DFT results

Within r²SCAN, tetragonal SrLi₂KH₅ (#123) is found to have a mean atoms-in-molecules (AIM) basin volume for K of 21.0 Å³, a mean atoms-in-molecules (AIM) basin volume for Li of 3.9 Å³, a mean atoms-in-molecules (AIM) basin volume for Sr of 19.1 Å³ and a mean atoms-in-molecules (AIM) basin volume for H of 15.3 Å³.
Within r2SCAN+rVV10, triclinic C₁₄H₁₄O₆ (#2) is found to have a mean atoms-in-molecules (AIM) basin volume for C of 8.8 Å³, a mean atoms-in-molecules (AIM) basin volume for H of 5.9 Å³ and a mean atoms-in-molecules (AIM) basin volume for O of 15.3 Å³.
hexagonal Ti₄GePN₂ (#187) was studied in r²SCAN, where its mean atoms-in-molecules (AIM) basin volume for Ti equals 9.0 Å³, its mean atoms-in-molecules (AIM) basin volume for Ge equals 21.5 Å³, its mean atoms-in-molecules (AIM) basin volume for P equals 18.6 Å³ and its mean atoms-in-molecules (AIM) basin volume for N equals 11.8 Å³.
SrCa2(TeO3)3 (P21) was studied in r²SCAN, where its mean atoms-in-molecules (AIM) basin volume for Sr equals 16.5 Å³, its mean atoms-in-molecules (AIM) basin volume for Ca equals 12.2 Å³, its mean atoms-in-molecules (AIM) basin volume for Te equals 24.5 Å³ and its mean atoms-in-molecules (AIM) basin volume for O equals 16.8 Å³.
Within r²SCAN, Y3Ru4Si12 (Cmce) is found to have a mean atoms-in-molecules (AIM) basin volume for Y of 14.3 Å³, a mean atoms-in-molecules (AIM) basin volume for Ru of 19.1 Å³ and a mean atoms-in-molecules (AIM) basin volume for Si of 15.4 Å³.
Within r2SCAN+rVV10, monoclinic ordered Mg₀.₅Hg₀.₅Se (#8) is found to have a mean atoms-in-molecules (AIM) basin volume for Mg of 6.8 Å³, a mean atoms-in-molecules (AIM) basin volume for Hg of 26.9 Å³ and a mean atoms-in-molecules (AIM) basin volume for Se of 38.0 Å³.
BaNi2Cu (R-3m) was studied in r²SCAN, where its mean atoms-in-molecules (AIM) basin volume for Ba equals 28.2 Å³, its mean atoms-in-molecules (AIM) basin volume for Ni equals 16.6 Å³ and its mean atoms-in-molecules (AIM) basin volume for Cu equals 17.7 Å³.
rhombohedral PtRh (#166) was studied in r²SCAN, where its mean atoms-in-molecules (AIM) basin volume for Rh equals 13.7 Å³ and its mean atoms-in-molecules (AIM) basin volume for Pt equals 15.4 Å³.
orthorhombic Zn₄CdTe₄S (#44) was studied in r2SCAN+rVV10, where its mean atoms-in-molecules (AIM) basin volume for Cd equals 22.4 Å³, its mean atoms-in-molecules (AIM) basin volume for Zn equals 16.3 Å³, its mean atoms-in-molecules (AIM) basin volume for Te equals 39.4 Å³ and its mean atoms-in-molecules (AIM) basin volume for S equals 28.5 Å³.
Within r2SCAN+U, orthorhombic Fe₁₂Co₂Zn₃O₂₄ (#44) is found to have a mean atoms-in-molecules (AIM) basin volume for Zn of 11.0 Å³, a mean atoms-in-molecules (AIM) basin volume for Co of 9.9 Å³, a mean atoms-in-molecules (AIM) basin volume for Fe of 7.5 Å³ and a mean atoms-in-molecules (AIM) basin volume for O of 12.8 Å³.
Within r²SCAN, half-Heusler SnRhTa is found to have a mean atoms-in-molecules (AIM) basin volume for Ta of 16.1 Å³, a mean atoms-in-molecules (AIM) basin volume for Rh of 21.4 Å³ and a mean atoms-in-molecules (AIM) basin volume for Sn of 20.8 Å³.
Within r²SCAN, tetragonal Pt₃Mg₅ (#140) is found to have a mean atoms-in-molecules (AIM) basin volume for Mg of 6.0 Å³ and a mean atoms-in-molecules (AIM) basin volume for Pt of 36.3 Å³.
tetragonal Cu₂Pd₆Mg (#136) was studied in r²SCAN, where its mean atoms-in-molecules (AIM) basin volume for Mg equals 5.1 Å³, its mean atoms-in-molecules (AIM) basin volume for Pd equals 16.6 Å³ and its mean atoms-in-molecules (AIM) basin volume for Cu equals 12.0 Å³.
orthorhombic CuEu (#62) was studied in r²SCAN, where its mean atoms-in-molecules (AIM) basin volume for Eu equals 24.2 Å³ and its mean atoms-in-molecules (AIM) basin volume for Cu equals 25.4 Å³.
Within r²SCAN, orthorhombic InAu₂Ba₄ (#65) is found to have a mean atoms-in-molecules (AIM) basin volume for Ba of 33.3 Å³, a mean atoms-in-molecules (AIM) basin volume for Au of 43.7 Å³ and a mean atoms-in-molecules (AIM) basin volume for In of 49.5 Å³.
Within r2SCAN+rVV10, tetragonal InAuSe₂ (#84) is found to have a mean atoms-in-molecules (AIM) basin volume for Au of 32.1 Å³, a mean atoms-in-molecules (AIM) basin volume for In of 19.1 Å³ and a mean atoms-in-molecules (AIM) basin volume for Se of 34.3 Å³.
tetragonal ordered In₀.₁₈₇₅Ga₀.₇₅Al₀.₀₆₂₅ (#123) was studied in r²SCAN, where its mean atoms-in-molecules (AIM) basin volume for In equals 22.9 Å³, its mean atoms-in-molecules (AIM) basin volume for Ga equals 19.4 Å³ and its mean atoms-in-molecules (AIM) basin volume for Al equals 13.6 Å³.
Within r2SCAN+rVV10, orthorhombic C₂H₃N (#36) is found to have a mean atoms-in-molecules (AIM) basin volume for C of 9.5 Å³, a mean atoms-in-molecules (AIM) basin volume for H of 5.6 Å³ and a mean atoms-in-molecules (AIM) basin volume for N of 20.6 Å³.
Within r²SCAN, monoclinic Bi₂Si₂O₇ (#12) is found to have a mean atoms-in-molecules (AIM) basin volume for Bi of 18.6 Å³, a mean atoms-in-molecules (AIM) basin volume for Si of 2.8 Å³ and a mean atoms-in-molecules (AIM) basin volume for O of 15.7 Å³.
Within r²SCAN, MgHgPtO4 (Imma) is found to have a mean atoms-in-molecules (AIM) basin volume for Mg of 4.6 Å³, a mean atoms-in-molecules (AIM) basin volume for Hg of 20.4 Å³, a mean atoms-in-molecules (AIM) basin volume for Pt of 13.2 Å³ and a mean atoms-in-molecules (AIM) basin volume for O of 12.3 Å³.
Within r2SCAN+U, monoclinic CoSrO₃ (#15) is found to have a mean atoms-in-molecules (AIM) basin volume for Sr of 16.3 Å³, a mean atoms-in-molecules (AIM) basin volume for Co of 6.6 Å³ and a mean atoms-in-molecules (AIM) basin volume for O of 12.5 Å³.
Within r2SCAN+U+rVV10, orthorhombic MnAgTl₂Br₅ (#36) is found to have a mean atoms-in-molecules (AIM) basin volume for Tl of 30.2 Å³, a mean atoms-in-molecules (AIM) basin volume for Ag of 22.6 Å³, a mean atoms-in-molecules (AIM) basin volume for Mn of 12.9 Å³ and a mean atoms-in-molecules (AIM) basin volume for Br of 33.3 Å³.
Within r²SCAN, monoclinic IrMg₃Y (#11) is found to have a mean atoms-in-molecules (AIM) basin volume for Y of 17.2 Å³, a mean atoms-in-molecules (AIM) basin volume for Mg of 15.1 Å³ and a mean atoms-in-molecules (AIM) basin volume for Ir of 47.0 Å³.
monoclinic MnSrK₂Br₆ (#14) was studied in r2SCAN+U+rVV10, where its mean atoms-in-molecules (AIM) basin volume for K equals 21.8 Å³, its mean atoms-in-molecules (AIM) basin volume for Sr equals 19.1 Å³, its mean atoms-in-molecules (AIM) basin volume for Mn equals 12.3 Å³ and its mean atoms-in-molecules (AIM) basin volume for Br equals 40.7 Å³.
Within r2SCAN+rVV10, triclinic C₂₆H₃₆N₂O₁₂Zn₃ (#2) is found to have a mean atoms-in-molecules (AIM) basin volume for N of 13.8 Å³, a mean atoms-in-molecules (AIM) basin volume for H of 6.5 Å³, a mean atoms-in-molecules (AIM) basin volume for Zn of 10.1 Å³, a mean atoms-in-molecules (AIM) basin volume for C of 8.9 Å³ and a mean atoms-in-molecules (AIM) basin volume for O of 15.9 Å³.
monoclinic Sn₃Pb₂CaSe₆ (#12) was studied in r2SCAN+rVV10, where its mean atoms-in-molecules (AIM) basin volume for Ca equals 14.2 Å³, its mean atoms-in-molecules (AIM) basin volume for Pb equals 25.6 Å³, its mean atoms-in-molecules (AIM) basin volume for Sn equals 23.7 Å³ and its mean atoms-in-molecules (AIM) basin volume for Se equals 32.4 Å³.
Th2AsI2 (P-3m1) was studied in r2SCAN+rVV10, where its mean atoms-in-molecules (AIM) basin volume for Th equals 25.0 Å³, its mean atoms-in-molecules (AIM) basin volume for As equals 29.3 Å³ and its mean atoms-in-molecules (AIM) basin volume for I equals 45.1 Å³.
Within r²SCAN, monoclinic Cu₃Se₄ (#12) is found to have a mean atoms-in-molecules (AIM) basin volume for Cu of 12.6 Å³ and a mean atoms-in-molecules (AIM) basin volume for Se of 23.2 Å³.
Within r²SCAN, monoclinic CrSc₂Si₂ (#12) is found to have a mean atoms-in-molecules (AIM) basin volume for Sc of 12.1 Å³, a mean atoms-in-molecules (AIM) basin volume for Cr of 15.0 Å³ and a mean atoms-in-molecules (AIM) basin volume for Si of 24.3 Å³.
monoclinic Ag₇Pd₃ (#12) was studied in r²SCAN, where its mean atoms-in-molecules (AIM) basin volume for Pd equals 17.1 Å³ and its mean atoms-in-molecules (AIM) basin volume for Ag equals 16.2 Å³.
triclinic Mn₆O₇F₅ (#1) was studied in r2SCAN+U, where its mean atoms-in-molecules (AIM) basin volume for Mn equals 7.9 Å³, its mean atoms-in-molecules (AIM) basin volume for O equals 12.8 Å³ and its mean atoms-in-molecules (AIM) basin volume for F equals 12.2 Å³.
Within r2SCAN+U, tetragonal MoVSr₂O₆ (#139) is found to have a mean atoms-in-molecules (AIM) basin volume for Sr of 15.8 Å³, a mean atoms-in-molecules (AIM) basin volume for V of 7.3 Å³, a mean atoms-in-molecules (AIM) basin volume for Mo of 9.1 Å³ and a mean atoms-in-molecules (AIM) basin volume for O of 12.4 Å³.